Calculated properties

| crystal | space group | system | functional | remark | result |
|---|---|---|---|---|---|
| GaInSb2 | P3m1 | Si substituting for Ga, 11.1% Si | LDA | - | average DOS within approximately ±0.4 eV of the Fermi level 0.126 states/eV per atom |
| Al3In2CuO8 | No. 1 | - | PBE | doubtful | average DOS within approximately ±0.4 eV of the Fermi level 0.111 states/eV per atom; electron spin polarization in an energy window around EF -22.66 % |